Computed values

- Al1 As1 Ga1 Sb1 in R3m, +4.5% [11-20]/[0001] shear strain: HSE theoretical Eg (direct) 0.445 eV
- Br3 I2 Nb1 Rb2 Se1 in Fmm2: HSE theoretical Eg (direct) 1.875 eV
- Ca1 F6 Ti1 in Fm-3m: HSE theoretical Eg (direct) 7.072 eV
- Cd1 Ge2 I6 in C2/m: DD-RSH-CAM+SOC theoretical Eg (direct) 3.140 eV
- Ag4 S5 Se3 Si2 Zn2 in P1, +4.5% [100] uniaxial strain: r²SCAN theoretical Eg (direct) 1.811 eV
- Na2CuSbS4 in I-42m: evGW0@r2SCAN theoretical Eg (direct) 1.715 eV
- Ca1 O6 Sn1 Y2 in R3: DD-r2SCANH theoretical Eg (direct) 6.738 eV
- Al2 Ca2 Se5 in P-3m1, +1.5% (0001) biaxial strain, out-of-plane dimension fixed: rMS-RPBEl theoretical Eg (direct) 1.222 eV
- Bi1 Br3 Cl3 Hg1 K1 in P1: r²SCAN theoretical Eg (direct) 3.155 eV
- Al1 As2 In3 Sb2 in C2: HSE theoretical Eg (direct) 0.764 eV, directionally averaged hole effective mass (harmonic mean) 0.109 mₑ
- Mg2 Pb2 S5 Sn1 in R3m: HISS theoretical Eg (direct) 1.440 eV, directionally averaged hole effective mass (harmonic mean) 0.299 mₑ
- Cl2 Cs2 F4 S1 in I4/m, constrained to the Cs₂SeF₄Cl₂ lattice: Hartree-Fock+SOC theoretical Eg (direct) 8.880 eV
- C7 Hf5 Ti2 in R3m: HSE theoretical Eg (direct) 1.368 eV
- Cd7 S8 Zn1 in P3m1: GGA-PBEsol theoretical Eg (direct) 1.120 eV
- LiNbO3-type LiTaO₃, +1.6% biaxial strain parallel to (10-10): TASK theoretical Eg (direct) 4.836 eV [measured: unstrained LiTaO3 (R3c): smallest direct gap 4.9 eV (298 K)]
- KLi2VO4 in I-42m: r²SCAN theoretical Eg (direct) 4.212 eV